Calculated properties

Within DFT (r2SCAN), a Janus monolayer of SnS-type Pb2SeTe with the PbSe half above and the PbTe half below (relaxed from a polar start) (remark: not checked against measurements) is found to have an armchair lattice constant of 4.602 Å, a length of the zigzag lattice vector of 4.504 Å, a thickness t between the top and bottom planes of atoms of 3.01 Å, an off-center displacement of the metal ions along the armchair axis of 0.201 Å, an in-plane P_2D of 143 pC/m and an electrostatic potential step ΔV (upper minus lower vacuum) of 0.141 V.
Within DFT-PBEsol, an SnS-type monolayer of SnSiSeTe (Si and Te above, Sn and Se below) (relaxed from a polar start) (remark: not checked against measurements; another form is lower than the polar one) is found to have an armchair lattice constant of 4.224 Å, a length of the zigzag lattice vector of 4.144 Å, a thickness t between the top and bottom planes of atoms of 2.86 Å, an off-center displacement of the metal ions along the armchair axis of 0.193 Å, an in-plane P_2D of 246 pC/m and an electrostatic potential step ΔV (upper minus lower vacuum) of -0.527 V.